crystal	symmetry	case	theory	result
Ba2Zn6In	P-3m1	-	r2SCAN	formation energy -0.20 eV per atom
PdBaP	P213, No. 198	V_Ba^{×}, supercell size: 24 atoms	r2SCAN	density of states within about 0.4 eV of the Fermi level 0.423 states/eV per atom